Simulation summary

β-Ga2O3 (C2/m), vacancy of Ga, charge +1, spin 1, on the Ga site with 4 O at a mean 1.84 Å, about C1 symmetry, nucleus: Ga with 6 O at 1.91 to 2.17 Å, 8.55 Å from the atom with the most spin
functional: DD-PBE0 on HSE06 geometries
remark: a lower, rearranged state exists; the state is in doubt; the isotropic part lacks core polarization
isotropic hf interaction constant a of ⁶⁹Ga: -10.6 MHz
⁶⁹Ga anisotropic hyperfine parameter b (A∥ = a + 2b): 0.66 MHz

[Zr(C₇H₄O₃)(H₂O)₆]²⁺ dissolved in water, square antiprismatic, singlet, ligand bound by 1 carboxyl O and 1 phenolic O; ligand, in any protonation state: salicylate
functional: B3LYP-D4/C-PCM with no outer waters
computed Zr–O(phenol) bond length: 2.003 Å
bond length r(Zr–O) to the ligand's carboxyl group: 2.087 Å
shortest bond distance between zirconium and an aqua ligand: 2.251 Å
maximum Zr–O distance to coordinated water: 2.359 Å

CdCl₂ on SnSe₂ (antiparallel heterobilayer, AbC AcB stacking), stacking order: bottom → top, anions: uppercase, in-plane lattices: strained to match
functional: rev-vdW-DF2
remark: not checked against measurements
electrostatic potential offset between vacuum plateaus (top minus bottom): 75.1 mV
wavenumber of the rigid-layer shear mode: 14.7 cm^-1
wavenumber of the rigid-layer breathing mode: 28.7 cm^-1

non-crystalline Ga-Zn oxide of metal composition Ga:Zn = 1:1, Ga atom (bonded to 4 O at 1.79 to 1.94 Å), non-defective cell, melt-quench realization 6
functional: DFT-r2SCAN
remark: such values missed their lab check; a learned potential made the glass
⁷¹Ga QCC (C_Q): 17.4 MHz
electric field gradient asymmetry parameter: 0.70